compound	symmetry	case	method	result
Si5C3Ge2	No. 44	at 1.5 GPa	LDA	maximum distance from C to its first-shell neighbors 1.981 Å; (V − V_0)/V_0 -1.149 %
Ti8CN7	No. 65	+2% biaxial strain in the (001) plane	r²SCAN	maximum distance from C to its first-shell neighbors 2.141 Å; strain component in the direction normal to (001) -0.830 %
TiSiC2	No. 8	+2.4% biaxial strain in the (001) plane	PBE	maximum distance from C to its first-shell neighbors 2.123 Å; strain component in the direction normal to (001) -1.745 %
Ti4Mo4C5	No. 8	+1% biaxial strain in the (010) plane	PBE	maximum distance from C to its first-shell neighbors 2.183 Å; strain component in the direction normal to (010) -0.632 %
Ge3Si2C3	No. 6	+1.6% biaxial strain in the (100) plane	PBEsol	maximum distance from C to its first-shell neighbors 2.054 Å; strain component in the direction normal to (100) -1.329 %
Ge9C	Cm	+3% biaxial strain in the (010) plane	PBEsol	maximum distance from C to its first-shell neighbors 2.199 Å; strain component in the direction normal to (010) -1.371 %
ordered Ta0.5Nb1.5CN	No. 25	-0.75% biaxial strain in the (100) plane	PBE	maximum distance from C to its first-shell neighbors 2.223 Å; strain component in the direction normal to (100) 0.500 %
Ta3WC4	No. 12	+1.5% biaxial strain in the (001) plane	PBE	maximum distance from C to its first-shell neighbors 2.267 Å; strain component in the direction normal to (001) -0.900 %